First-principles data

Rh<sub>3</sub>Sn [P6<sub>3</sub>/mmc] by AM05 -> calculated electronic band gap 0.00 eV
MgScRhSn [F-43m] by HSE06 -> calculated electronic band gap 0.00 eV
1T-vanadium diselenide, +2% uniaxial strain along [0001], other dimensions held by HSE06+D3(BJ) -> calculated electronic band gap 0.00 eV
Cu<sub>8</sub>Ag [I4/mmm] by HSE06 -> calculated electronic band gap 0.00 eV
Sc<sub>5</sub>GaN<sub>6</sub> [Pmmm] by PBEsol -> calculated electronic band gap 0.21 eV
potassium dichloroiodate (KICl<sub>2</sub>) [P6<sub>3</sub>/mmc] by SCAN+rVV10 -> calculated electronic band gap 2.35 eV
SrBi<sub>2</sub>O<sub>6</sub> [P-31m], at 6 GPa by PBE0 -> calculated electronic band gap 3.63 eV [experimental value: SrBi2O6 (P-31m) at ambient pressure: optical gap = 1.93 eV (diffuse reflectance)]
In<sub>3</sub>Al [Cmmm] by r2SCAN+SOC -> calculated electronic band gap 0.00 eV
Ta<sub>2</sub>Ni<sub>3</sub>Ir [R-3m] by LDA -> calculated electronic band gap 0.00 eV
NaAlTe2 [I4/mcm] by r2SCAN -> calculated electronic band gap 1.78 eV
SnPtO<sub>4</sub> [P2/m] by HSE06 -> calculated electronic band gap 1.78 eV
BeHgCdS<sub>3</sub> [Imm2] by LMBJ -> calculated electronic band gap 2.07 eV